- Sc2ZrO [P63/mmc]: r2SCAN density of states within about 0.2 eV of the Fermi level 0.784 states/eV per atom
- Ba3Ca, (110)-cut slab, about 14 Å thick: PBEsol density of states within about 0.2 eV of the Fermi level 1.531 states/eV per atom
- Cu3In2(0001) slab [P-3m1], 21.5 Å film: r2SCAN+rVV10 (remark: doubtful) density of states within about 0.2 eV of the Fermi level 0.304 states/eV per atom
- Hf2ZrTiN4(11-20) slab [R-3m], 6.3 Å film: PBEsol (remark: doubtful) density of states within about 0.2 eV of the Fermi level 0.477 states/eV per atom
- NbMo(001) slab [Fd-3m], 12.8 Å film: HSE06 density of states within about 0.2 eV of the Fermi level 0.743 states/eV per atom
- Zr3TiTe8 [R-3m], 2D sheet, 2 layers: rVV10 (remark: doubtful) density of states within about 0.2 eV of the Fermi level 0.290 states/eV per atom
- MgSnP, (100) film, about 9 Å thick (on the ordered crystal's own axes), with Cd for the outermost Mg: r2SCAN (remark: doubtful) density of states within about 0.2 eV of the Fermi level 0.293 states/eV per atom
- TiMo3(010) slab [Immm], 6.6 Å film: r2SCAN density of states within about 0.2 eV of the Fermi level 1.258 states/eV per atom
- Sc2Zn [I4/mmm]: LDA density of states within about 0.2 eV of the Fermi level 1.427 states/eV per atom, mean Fermi velocity 1.797 10⁵ m/s
- CaPdPtGe2 [I-4m2]: r2SCAN density of states within about 0.2 eV of the Fermi level 0.482 states/eV per atom
- BaScZn2(110) slab [P4/mmm], 7.5 Å film: optB88-vdW density of states within about 0.2 eV of the Fermi level 1.067 states/eV per atom
- SrPdP [I41md]: LDA density of states within about 0.2 eV of the Fermi level 0.442 states/eV per atom
- RbMoTeO6(11-20) slab [P312], 8.0 Å film: r2SCAN density of states within about 0.2 eV of the Fermi level 0.214 states/eV per atom
- CaZnPtGe2 [I-4m2]: BEEF-vdW density of states within about 0.2 eV of the Fermi level 0.336 states/eV per atom
- vanadium disulfide (VS2) [Cmce], 2D sheet, 2 layers: rev-vdW-DF2 density of states within about 0.2 eV of the Fermi level 0.514 states/eV per atom, spin polarisation near the Fermi level -29.48 %, largest spin moment on one atom 0.756 μB
- Y4IrAg3 [P4/mmm]: r2SCAN density of states within about 0.2 eV of the Fermi level 0.706 states/eV per atom
- NiCu5 [Amm2], (010) surface, 5.0 Å film: HSE06 density of states within about 0.2 eV of the Fermi level 0.199 states/eV per atom
- CaLa2Cu2O6(101) slab [I4/mmm], 11.1 Å film: PBEsol density of states within about 0.2 eV of the Fermi level 0.307 states/eV per atom
- lanthanum dibromide (LaBr2) [R3m], 2D sheet, 1 layer: rev-vdW-DF2 density of states within about 0.2 eV of the Fermi level 1.517 states/eV per atom
- AgAl [C2/m], (100) surface, 4.1 Å film: r2SCAN+D3(BJ)+SOC (remark: doubtful) density of states within about 0.2 eV of the Fermi level 0.432 states/eV per atom
- MoPt2 [Immm], (100) surface, 5.5 Å film: rev-vdW-DF2 density of states within about 0.2 eV of the Fermi level 0.532 states/eV per atom
- WFe2Ni(100) slab [I-4m2], 5.4 Å film: PBEsol density of states within about 0.2 eV of the Fermi level 1.095 states/eV per atom, spin polarisation near the Fermi level -15.14 %, largest spin moment on one atom 2.668 μB
- Ba2IrO4(100) slab [I4/mmm], 4.0 Å film: HSE03 density of states within about 0.2 eV of the Fermi level 0.334 states/eV per atom
- TaRu3Al2 [P4/mmm]: HISS+SOC density of states within about 0.2 eV of the Fermi level 0.228 states/eV per atom
- Nb5In2(001) slab [C2/m], 14.7 Å film: PBEsol density of states within about 0.2 eV of the Fermi level 0.959 states/eV per atom
- Ca5Zn4Ga [P4/mmm], (101) surface, 7.1 Å film: vdW-DF density of states within about 0.2 eV of the Fermi level 0.782 states/eV per atom
- TiCu2Ga(110) slab [Fm-3m], 6.3 Å film: r2SCAN+D3(BJ)-ATM density of states within about 0.2 eV of the Fermi level 0.716 states/eV per atom
- Sc5Ru4In [P4/mmm], (110) surface, 6.8 Å film: r2SCAN+D3(BJ)-ATM density of states within about 0.2 eV of the Fermi level 0.916 states/eV per atom
- dichromium boride (Cr2B), (010)-cut slab, about 7 Å thick: PBEsol density of states within about 0.2 eV of the Fermi level 1.136 states/eV per atom
- Sc2SbS(11-20) slab [R-3m], 9.5 Å film: HSE06 density of states within about 0.2 eV of the Fermi level 0.364 states/eV per atom
- NiCu2Sn4(0001) slab [R-3m], 8.8 Å film: PBEsol density of states within about 0.2 eV of the Fermi level 0.658 states/eV per atom
- PtNi2Cu3(0001) slab [R-3m], 12.5 Å film: r2SCAN+rVV10 density of states within about 0.2 eV of the Fermi level 0.613 states/eV per atom, largest spin moment on one atom 0.751 μB